When Ag2MgSnSe4 in I-42m is calculated with r2SCAN+rVV10, the distance to the next valence band is 0.00 eV.